DFT results

With GGA-PBEsol, we obtain for a neutral vacancy on the Zr sublattice (V_Zr) (site 1 of 3) in Zr6C5N (P-3m1) (36-atom cell, from the pure elements) a formation energy E_f of 7.33 eV.